Simulation summary

NiAsSe (space group P213) by r2SCAN -> highest phonon frequency 246 cm-1, mean phonon frequency 179 cm-1, Debye temperature of the mean phonon frequency 343 K, widest phonon gap 0 cm-1, zero point energy 33.3 meV/atom, isochoric specific heat at 298 K 0.329 J/(g K)
tetragonal Yb₂IrIn₈ (space group P4/mmm, No. 123) by r2SCAN -> highest phonon frequency 183 cm-1, mean phonon frequency 100 cm-1, Debye temperature of the mean phonon frequency 193 K, widest phonon gap 0 cm-1, zero point energy 18.7 meV/atom, isochoric specific heat at 298 K 0.184 J/(g K)
monoclinic LaYO₂Se (space group P2₁/m, No. 11) by r2SCAN -> highest phonon frequency 567 cm-1, highest longitudinal phonon frequency at gamma 556 cm-1, mean phonon frequency 246 cm-1, Debye temperature of the mean phonon frequency 472 K, widest phonon gap 38 cm-1, zero point energy 45.8 meV/atom
orthorhombic Cd₂OS (space group Cmc2₁, No. 36) by r2SCAN -> highest phonon frequency 513 cm-1, highest longitudinal phonon frequency at gamma 512 cm-1, mean phonon frequency 203 cm-1, Debye temperature of the mean phonon frequency 389 K, widest phonon gap 34 cm-1, zero point energy 37.7 meV/atom
trigonal SnGeTe₃ (space group P3̄1m, No. 162) by r2SCAN+rVV10 -> highest phonon frequency 276 cm-1, mean phonon frequency 110 cm-1, Debye temperature of the mean phonon frequency 210 K, widest phonon gap 46 cm-1, zero point energy 20.4 meV/atom, isochoric specific heat at 298 K 0.211 J/(g K)
monoclinic strontium metatantalate (SrTa₂O₆) (space group C2/m, No. 12) by r2SCAN -> highest phonon frequency 886 cm-1, highest longitudinal phonon frequency at gamma 886 cm-1, mean phonon frequency 360 cm-1, Debye temperature of the mean phonon frequency 690 K, widest phonon gap 0 cm-1, zero point energy 66.9 meV/atom
orthorhombic BaZn₂O₃ (space group Immm, No. 71) by r2SCAN -> highest phonon frequency 607 cm-1, highest longitudinal phonon frequency at gamma 607 cm-1, mean phonon frequency 254 cm-1, Debye temperature of the mean phonon frequency 487 K, widest phonon gap 20 cm-1, zero point energy 47.2 meV/atom
cubic Co₂ZrAl (space group Fm3̄m, No. 225) by r2SCAN -> highest phonon frequency 355 cm-1, mean phonon frequency 218 cm-1, Debye temperature of the mean phonon frequency 418 K, widest phonon gap 30 cm-1, zero point energy 40.5 meV/atom, isochoric specific heat at 298 K 0.383 J/(g K)
monoclinic Y₂TiVO₆ (space group P2₁/c, No. 14) by r2SCAN+U -> highest phonon frequency 660 cm-1, mean phonon frequency 345 cm-1, Debye temperature of the mean phonon frequency 663 K, widest phonon gap 21 cm-1, zero point energy 64.3 meV/atom, isochoric specific heat at 298 K 0.522 J/(g K)
rhombohedral CsRb₂Au₃Sb₂ (space group R3̄m, No. 166) by r2SCAN+rVV10 -> highest phonon frequency 194 cm-1, highest longitudinal phonon frequency at gamma 194 cm-1, mean phonon frequency 77 cm-1, Debye temperature of the mean phonon frequency 147 K, widest phonon gap 22 cm-1, zero point energy 14.2 meV/atom
monoclinic CuAlTeS (space group Cc, No. 9) by r2SCAN -> highest phonon frequency 450 cm-1, highest longitudinal phonon frequency at gamma 450 cm-1, mean phonon frequency 200 cm-1, Debye temperature of the mean phonon frequency 384 K, widest phonon gap 35 cm-1, zero point energy 37.2 meV/atom
monoclinic Ba₂Gd₂Si₄O₁₃ (space group C2/c, No. 15) by r2SCAN -> highest phonon frequency 1085 cm-1, highest longitudinal phonon frequency at gamma 1085 cm-1, mean phonon frequency 432 cm-1, Debye temperature of the mean phonon frequency 828 K, widest phonon gap 108 cm-1, zero point energy 80.3 meV/atom